MS0 predicts that tetragonal Ba2CaSe2F2 (#115) (remark: doubtful) has an orientationally averaged effective hole mass (harmonic average) of 1.213 m0.